First-principles data

* In-Ga-Zn oxide (amorphous, 1:1:4 metal atomic ratio), Zn atom (bonded to 4 O; 3.95 Å from the defect) at interstitial H (charge -1; as a hydroxyl; nearest metals Zn at 2.5 Å, Zn at 2.5 Å, Zn at 2.5 Å, Zn at 2.6 Å and Zn at 3.1 Å): r2SCAN meta-GGA (remark: not checked against measurements; a learned potential made the glass; metals trap two of the electrons, and in HSE06 such forms are almost never as stable as charge +1; without the cell's charged background, about 0.2 eV higher per unit of positive charge; with the core hole its sign may differ) Zn 1s binding energy shift without final-state effects, relative to the Zn average in the defect-free film 0.33 eV, change in the atom's initial-state Zn 1s binding energy on introducing the defect 0.13 eV
* amorphous InGaZnO4 of low density (5.24 g/cm³), Zn atom (neighbours O at 1.91, 1.96, 2.00 and 2.29 Å; nearest metal Zn at 2.97 Å; 1.93 Å from the defect) at an O vacancy (charge +2; the missing O was bonded to 1 Ga and 2 Zn; nearest metals Zn at 1.9 Å, Zn at 2.0 Å, Ga at 2.2 Å, Zn at 3.3 Å and Ga at 3.5 Å): r2SCAN meta-GGA (remark: not checked against measurements; a learned potential made the glass; without the cell's charged background, about 0.2 eV higher per unit of positive charge; with the core hole its sign may differ) Zn 1s binding energy shift without final-state effects, relative to the Zn average in the defect-free film 0.45 eV, change in the atom's initial-state Zn 1s binding energy on introducing the defect 0.89 eV
* In-Ga-Zn oxide (amorphous, 5:1:6 metal atomic ratio), Zn atom (bonded to 4 O; 2.70 Å from the defect) at interstitial H (charge -1; as a hydroxyl; nearest metals In at 2.6 Å, Zn at 2.6 Å, In at 2.7 Å, Zn at 2.7 Å and In at 2.8 Å): r2SCAN meta-GGA (remark: not checked against measurements; a learned potential made the glass; the structure isn't a minimum in HSE06; it may ionize in a larger cell; metals trap two of the electrons, and in HSE06 such forms are almost never as stable as charge +1; without the cell's charged background, about 0.2 eV higher per unit of positive charge; with the core hole its sign may differ) Zn 1s binding energy shift without final-state effects, relative to the Zn average in the defect-free film 0.27 eV, change in the atom's initial-state Zn 1s binding energy on introducing the defect 0.58 eV
* In-Ga-Zn oxide (amorphous, 1:2:1 metal atomic ratio), Zn atom (bonded to 4 O; 2.35 Å from the defect) at interstitial H (charge -1; as a hydroxyl; nearest metals Ga at 2.3 Å, Zn at 2.3 Å, In at 2.6 Å, Ga at 2.8 Å and Ga at 3.0 Å): r2SCAN meta-GGA (remark: not checked against measurements; a learned potential made the glass; it may ionize in a larger cell; metals trap two of the electrons, and in HSE06 such forms are almost never as stable as charge +1; without the cell's charged background, about 0.2 eV higher per unit of positive charge; with the core hole its sign may differ) Zn 1s binding energy shift without final-state effects, relative to the Zn average in the defect-free film 0.18 eV, change in the atom's initial-state Zn 1s binding energy on introducing the defect 0.49 eV